Simulation summary

HSE gives Y on Ga's site in zinc-blende GaAs in F-43m a closest yttrium–arsenic distance, charge state 0 of 2.67 Å and an Y dopant offset from the lattice site at q = 0 of 0.26 Å.
HSE gives an Y-on-Al substitution (YAl) in CuAu-I AlGaAs$_2$ (ordered alloy) a closest yttrium–arsenic distance, charge state 0 of 2.72 Å and an Y dopant offset from the lattice site at q = 0 of 0.03 Å.
DD-RSH-CAM gives an Y-on-In substitution (YIn) in zinc-blende indium arsenide in F-43m a closest yttrium–arsenic distance, charge state 0 of 2.71 Å and an Y dopant offset from the lattice site at q = 0 of 0.15 Å.